PBE+D3 gives CdSbS2Cl(0 0 1) (Pnma) (19.2 Å film) an ionization potential (IP) of 5.41 eV.
WC gives a nanosheet of MgH2O2 an ionization potential (IP) of 4.46 eV.
DFT (PBE) gives the (010) surface of CsInTe3 (P21/c) (13.3 Å film) an ionization potential (IP) of 4.22 eV.
HSE06@PBE gives the (100) surface of Ga2AlAsSb2 (Imm2) (6.4 Å film) an ionization potential (IP) of 5.01 eV.
DFT-LDA predicts that a nanosheet of rhombohedral chromium tribromide (1 layer) has an ionization potential (IP) of 6.31 eV.
r2SCAN meta-GGA predicts that a (001) film of Rb2CaH4 (about 15 Å thick) has an ionization potential (IP) of 4.23 eV.
DFT-LDA gives a nanosheet of BiSbSe2Te (R-3m) (1 layer) an ionization potential (IP) of 5.82 eV.
DFT (PBEsol) gives the (11-20) surface of CdHg4Te5 (R3m) (9.2 Å film) an ionization potential (IP) of 4.96 eV.
DFT-LDA predicts that SnSi2Ge3(11-20) (P3m1) (4.0 Å film, hydrogen-capped) has an ionization potential (IP) of 5.08 eV.
SCAN predicts that AgBaAs(11-20) (P63/mmc) (11.4 Å film) has an ionization potential (IP) of 3.52 eV.
r2SCAN meta-GGA gives Al3PAs2(11-20) (P3m1) (4.0 Å film) an ionization potential (IP) of 6.07 eV.
PBE0@PBE gives SiGe(1 0 0) (I-4m2) (5.9 Å film, hydrogen-capped) an ionization potential (IP) of 5.41 eV.